Simulation summary

Crystal & Case & Method & Remark & Result \\
\hline
CH$_{2}$ adsorbate on the clean (111) surface of rhodium & molecular adsorption, coverage 1.01 nm⁻² & RPBE & at best metastable, as a reacted form is lower in r2SCAN+rVV10 & shortest bond from adsorbate C to surface Rh 2.02 angstrom \\
Rh(acac)3 adsorbed on Al/Rh-terminated RhAl(110) & acac: acetylacetonate & rev-vdW-DF2 & - & shortest C–Rh bond length between adsorbate and surface 2.19 angstrom; shortest O–Al bond length between adsorbate and surface 1.87 angstrom; length of the longest C-C bond within the adsorbed species 1.53 angstrom; r$_{max}$(Rh–O), adsorbate-internal bonds 2.08 angstrom; r$_{max}$(C–O), adsorbate-internal bonds 1.44 angstrom \\
CH$_{2}$NC adsorbed at the Si-terminated (011) face of MnP-structured RhSi, with axes b < a < c & - & rev-vdW-DF2 & - & shortest C–Rh bond length between adsorbate and surface 2.03 angstrom; shortest C–Si bond length between adsorbate and surface 1.95 angstrom; r$_{max}$(C–N), adsorbate-internal bonds 1.46 angstrom; intra-adsorbate C–H bond length 1.10 angstrom \\